First-principles data

Task: estimate the DFT-r2SCAN result for a Zn atom (bonded to 4 O at 1.95 to 1.98 Å) in amorphous In-Zn mixed oxide with a molar In-to-Zn ratio of 1:2 (melt-quench model no. 4, without defects) (remark: such values missed their lab check; a learned potential made the glass).
Answer: ⁶⁷Zn quadrupole coupling C_Q (eQV_zz/h) -10.1 MHz and quadrupolar asymmetry parameter η_Q 0.59

Task: estimate the DFT-r2SCAN result for a Zn atom (bonded to 4 O at 1.89 to 2.00 Å) in amorphous oxide with a metal composition of In:Ga:Zn = 2:1:3 (melt-quench model no. 3, without defects) (remark: such values missed their lab check; a learned potential made the glass).
Answer: ⁶⁷Zn quadrupole coupling C_Q (eQV_zz/h) -19.4 MHz and quadrupolar asymmetry parameter η_Q 0.82

Task: estimate the LAK on r²SCAN geometries result for a Zn atom (bonded to 4 O; 3.58 Å from the defect) at an O vacancy (charge +2; the missing O was bonded to 1 Ga and 3 Zn; nearest metals Zn at 2.3 Å, Zn at 2.8 Å, Zn at 3.3 Å, Zn at 3.3 Å and Zn at 3.6 Å) in amorphous Ga-Zn oxide (Ga:Zn = 1:2) (remark: such values missed their lab check; a learned potential made the glass; includes a lasting rearrangement of the glass).
Answer: ⁶⁷Zn quadrupole coupling C_Q (eQV_zz/h) 37.3 MHz

Task: estimate the LAK on r²SCAN geometries result for a Zn atom (bonded to 4 O; 3.06 Å from the defect) at interstitial H (charge -1; as a hydroxyl; nearest metals Zn at 2.5 Å, Zn at 2.6 Å, Zn at 2.7 Å, Zn at 2.8 Å and Zn at 2.9 Å) in amorphous Ga-Zn mixed oxide with a molar Ga-to-Zn ratio of 1:5 (remark: such values missed their lab check; a learned potential made the glass; metals trap two of the electrons, and in HSE06 such forms are almost never as stable as charge +1; includes a lasting rearrangement of the glass).
Answer: ⁶⁷Zn quadrupole coupling C_Q (eQV_zz/h) 33.7 MHz

Task: estimate the DFT-r2SCAN result for a Zn atom (bonded to 5 O; 2.57 Å from the defect) at an O vacancy holding two H (charge +2; as one H on metal and a hydroxyl; the missing O was bonded to 2 Ga and 1 Zn; nearest metals Ga at 1.5 Å, Zn at 2.4 Å, Ga at 2.5 Å, Zn at 3.1 Å and Zn at 3.3 Å) in amorphous Ga-Zn oxide (Ga:Zn = 1:1) (remark: such values missed their lab check; a learned potential made the glass).
Answer: ⁶⁷Zn quadrupole coupling C_Q (eQV_zz/h) 18.1 MHz and quadrupolar asymmetry parameter η_Q 0.85

Q: What does DFT-r2SCAN give for a Zn atom (bonded to 4 O at 1.91 to 2.04 Å) (the lower in coupling of 2 such) in amorphous In-Zn mixed oxide with a molar In-to-Zn ratio of 1:5 (melt-quench model no. 3, without defects) (remark: such values missed their lab check; a learned potential made the glass)?
A: The ⁶⁷Zn quadrupole coupling C_Q (eQV_zz/h) is 21.5 MHz and the quadrupolar asymmetry parameter η_Q is 0.30.

Task: estimate the HSE06 on r²SCAN geometries result for a Zn atom (bonded to 4 O; 2.82 Å from the defect) at an O vacancy (charge +2; the missing O was bonded to 4 Zn; nearest metals Zn at 2.4 Å, Zn at 2.8 Å, Zn at 3.0 Å, Zn at 3.1 Å and Ga at 3.6 Å) in amorphous oxide with a metal composition of In:Ga:Zn = 1:3:6 (remark: such values missed their lab check; a learned potential made the glass; includes a lasting rearrangement of the glass).
Answer: ⁶⁷Zn quadrupole coupling C_Q (eQV_zz/h) 28.5 MHz

Q: What does HSE06 on r²SCAN geometries give for a Zn atom (bonded to 4 O; 2.82 Å from the defect) at an O vacancy holding one H (charge -1; as H on metal; the missing O was bonded to 4 In; nearest metals In at 2.0 Å, In at 2.0 Å, In at 2.5 Å, In at 2.5 Å and Zn at 3.4 Å) in amorphous oxide with a metal composition of In:Ga:Zn = 10:1:1 (remark: such values missed their lab check; a learned potential made the glass; it may ionize in a larger cell; metals trap two of the electrons, and in HSE06 such forms are almost never as stable as charge +1)?
A: The ⁶⁷Zn quadrupole coupling C_Q (eQV_zz/h) is 20.7 MHz.

Q: What does DFT-r2SCAN give for a Zn atom (bonded to 4 O; 3.44 Å from the defect) at an O vacancy holding two H (charge 0; as two H on metals; the missing O was bonded to 2 In and 2 Zn; nearest metals Zn at 1.8 Å, In at 2.2 Å, In at 2.4 Å, Zn at 2.6 Å and Ga at 3.3 Å) in amorphous oxide with a metal composition of In:Ga:Zn = 1:1:2 (remark: such values missed their lab check; a learned potential made the glass)?
A: The ⁶⁷Zn quadrupole coupling C_Q (eQV_zz/h) is 42.2 MHz and the quadrupolar asymmetry parameter η_Q is 0.16.

Task: estimate the HSE06 on r²SCAN geometries result for a Zn atom (bonded to 3 O; to 4 O without the defect; 1.76 Å from the defect) at an O vacancy (charge 0; the missing O was bonded to 3 In and 1 Zn; nearest metals In at 1.7 Å, Zn at 1.8 Å, In at 2.1 Å, In at 2.6 Å and Zn at 3.5 Å) in amorphous oxide with a metal composition of In:Ga:Zn = 2:1:2 (remark: such values missed their lab check; a learned potential made the glass; the sign means little, as η is near 1).
Answer: ⁶⁷Zn quadrupole coupling C_Q (eQV_zz/h) -14.2 MHz

Task: estimate the DFT-r2SCAN result for a Zn atom (bonded to 4 O at 1.97 to 2.09 Å) in amorphous oxide with a metal composition of In:Ga:Zn = 1:1:4 (melt-quench model no. 6, without defects) (remark: such values missed their lab check; a learned potential made the glass).
Answer: ⁶⁷Zn quadrupole coupling C_Q (eQV_zz/h) 14.9 MHz and quadrupolar asymmetry parameter η_Q 0.83

Task: estimate the DFT-r2SCAN result for a Zn atom (bonded to 4 O at 1.93 to 2.10 Å) in amorphous In-Zn mixed oxide with a molar In-to-Zn ratio of 1:3 (melt-quench model no. 6, without defects) (remark: such values missed their lab check; a learned potential made the glass).
Answer: ⁶⁷Zn quadrupole coupling C_Q (eQV_zz/h) 22.1 MHz and quadrupolar asymmetry parameter η_Q 0.74